Computed values

formula, case, method, remark, thermochemical threshold energy at 0 K [eV]
the gas-phase dissociative electron attachment e⁻ + GaH3(NCMe) → GaH2(NCMe)⁻ (as loosely held pieces) + H, NCMe: acetonitrile, CCSD(T)//ωB97X-D3(BJ), not checked against measurements, 2.35
the gas-phase dissociative electron attachment e⁻ + ZnH(NEtMe) → Zn(NEtMe)⁻ + H, -, B2GP-PLYP-D3(BJ)//ωB97X-D3(BJ), not checked against measurements, 2.10
gas-phase DEA pathway from ZrCl(OH)3 to the fragment anion OH⁻ and its neutral counterpart ZrCl(OH)2, -, CCSD(T)//ωB97X-D3(BJ), not checked against measurements, 3.65
gas-phase DEA pathway of C2F3Cl with CFCl⁻ as the ionic fragment and CF2 as the neutral fragment, parent molecule: chlorotrifluoroethylene, CCSD(T)//ωB97X-D3(BJ), not checked against measurements, 2.44
gas-phase ion-pair formation e⁻ + GaMe(OMe)2 → Ga(OMe)2⁺ + CH3⁻ + e⁻, -, ωB97M-V//ωB97X-D3(BJ), not checked against measurements, 10.61
gas-phase ion-pair formation e⁻ + CuCl(thf) → CuCl⁻ + THF⁺ + e⁻, thf: tetrahydrofuran, B2GP-PLYP-D3(BJ)//ωB97X-D3(BJ), not checked against measurements, 9.55
the gas-phase dissociative electron attachment e⁻ + ZrCl(NH2) → Zr(NH2) + Cl⁻, -, PBE0-D3(BJ)//ωB97X-D3(BJ), not checked against measurements; a ground state's spin is unsure, 1.83
dissociative electron attachment to gas-phase SO2F yielding SO2⁻ + F, -, ωB97M-V//ωB97X-D3(BJ), not checked against measurements, 0.62
the gas-phase dissociative ionization e⁻ + GeCl3Br → GeCl3⁺ + Br + 2 e⁻, -, r²SCAN-D4//ωB97X-D3(BJ), not checked against measurements, 11.72
"gas-phase electron–MoF4Cl2 collision process yielding the MoF3Cl2⁺ fragment ion, a neutral F atom and 2 free electrons", -, CCSD(T)//ωB97X-D3(BJ), not checked against measurements; some of this molecule's thresholds have a large triples correction, 12.77
reaction Ga(NCO)3(g) + e⁻ → Ga(NCO)2⁺(g) + NCO⁻(g) + e⁻, -, B2GP-PLYP-D3(BJ)//ωB97X-D3(BJ), not checked against measurements, 8.75
the gas-phase dissociative ionization e⁻ + SeO2 → SeO⁺ + O + 2 e⁻, -, r²SCAN-D4//ωB97X-D3(BJ), not checked against measurements, 14.28
gas-phase ion-pair formation e⁻ + AlMe2I → AlMeI⁺ + CH3⁻ + e⁻, -, B2GP-PLYP-D3(BJ)//ωB97X-D3(BJ), not checked against measurements, 10.09
electron-impact ion-pair formation from gas-phase InCl2(PH3) giving InCl(PH3)⁺ and Cl⁻, -, B2GP-PLYP-D3(BJ)//ωB97X-D3(BJ), not checked against measurements, 6.80
gas-phase dissociative ionization e⁻ + CoCp(CO)(NH3) → CoCp(NH3) + CO⁺ + 2 e⁻, -, PBE0-D3(BJ)//ωB97X-D3(BJ), not checked against measurements; the double hybrid and the other functionals disagree; a ground state's spin is unsure, 15.29
the gas-phase dissociative ionization e⁻ + AlH2(OiPr) → AlH2 + OiPr⁺ (rearranged) + 2 e⁻, -, CCSD(T)//ωB97X-D3(BJ), not checked against measurements, 10.76
the gas-phase dissociative electron attachment e⁻ + Mg(NMe2)(OH) → Mg(OH) + NMe2⁻, -, ωB97M-V//ωB97X-D3(BJ), not checked against measurements, 2.43
gas-phase reaction e + AgCl(NH3) → NH3⁺ + AgCl + 2e, -, r²SCAN-D4//ωB97X-D3(BJ), not checked against measurements, 11.29
the gas-phase dissociative electron attachment e⁻ + MgMeCl → MgMe⁻ + Cl, -, PBE0-D3(BJ)//ωB97X-D3(BJ), not checked against measurements, 3.95
the gas-phase dissociative ionization e⁻ + InMe(tBu) → InMe + tBu⁺ + 2 e⁻, -, B2GP-PLYP-D3(BJ)//ωB97X-D3(BJ), not checked against measurements, 7.36
electron-impact ion-pair formation from gas-phase Nb(O)H giving NbO⁺ and H⁻, -, B2GP-PLYP-D3(BJ)//ωB97X-D3(BJ), not checked against measurements, 9.26
the gas-phase dissociative ionization e⁻ + WI2 → WI⁺ + I + 2 e⁻, -, CCSD(T)//ωB97X-D3(BJ), "not checked against measurements; includes a large, rough spin-orbit shift", 10.69
electron-impact ion-pair formation from gas-phase N2H2 giving N2H⁺ and H⁻, parent molecule: diazene, B2GP-PLYP-D3(BJ)//ωB97X-D3(BJ), not checked against measurements, 10.24
gas-phase dissociative electron attachment e⁻ + AlMe(NCO) → AlMe + NCO⁻, -, B2GP-PLYP-D3(BJ)//ωB97X-D3(BJ), not checked against measurements, 0.32
gas-phase ion-pair formation e⁻ + GaMe(NMe2)2 → GaMe(NMe2)⁺ + NMe2⁻ + e⁻, -, B2GP-PLYP-D3(BJ)//ωB97X-D3(BJ), not checked against measurements, 8.82
gas-phase ion-pair formation e⁻ + Ru(MeCp)2 → Ru(MeCp)⁺ + MeCp⁻ + e⁻, -, PBE0-D3(BJ)//ωB97X-D3(BJ), not checked against measurements, 9.82
gas-phase dissociative ionization e⁻ + SiCl(OEt) → Si(OEt)⁺ + Cl + 2 e⁻, -, ωB97M-V//ωB97X-D3(BJ), not checked against measurements, 10.67
CH2F + O⁺ + 2e⁻ channel in the electron ionization of gas-phase CH2FO, parent molecule: fluoromethoxy radical, r²SCAN-D4//ωB97X-D3(BJ), not checked against measurements, 18.16
gas-phase dissociative electron attachment e⁻ + AlMe2(OCH2CF3) → AlMe(OCH2CF3) + CH3⁻, -, PBE0-D3(BJ)//ωB97X-D3(BJ), not checked against measurements, 3.48
the gas-phase dissociative electron attachment e⁻ + IrCl → Ir + Cl⁻, -, PBE0-D3(BJ)//ωB97X-D3(BJ), not checked against measurements, -0.03
gas-phase dissociative ionization e⁻ + Hf(OEt) → Hf + OEt⁺ (rearranged) + 2 e⁻, -, B2GP-PLYP-D3(BJ)//ωB97X-D3(BJ), not checked against measurements; an atom's spin-orbit lowering may be too small, 11.59
the gas-phase dissociative ionization e⁻ + GeO(OH)2 → Ge(OH)2⁺ + O + 2 e⁻, -, PBE0-D3(BJ)//ωB97X-D3(BJ), not checked against measurements, 12.97